Crystal & Space group & Theory & Result \\
\hline
hexagonal Li$_2$S(11$\bar{2}$6) slab & P6$_3$/mmc, no. 194 & r2SCAN+D4 & surface energy 0.09 J/m2 \\
HfTaTe & P4/nmm & r2SCAN, intrinsic part, bands filled at 300 K & spin Hall conductivity in r2SCAN with the spin along its own flow 23 ħ/e S/cm; spin Hall conductivity in r2SCAN -24 ħ/e S/cm \\
monoclinic GaCuSi$_2$N$_4$ & Pc, no. 7 & r2SCAN+rVV10 & energy of formation -0.88 eV/atom \\
hexagonal Dy$_9$S$_8$F$_{11}$ & P6$_3$/mmc, no. 194 & r2SCAN+rVV10 & volume 15.7 Å³/atom \\